At the LDA level, Al6FeMo (C2/m) shows a density of electronic states g(E) within roughly 0.2 eV on either side of the Fermi level of 0.548 states/eV per atom.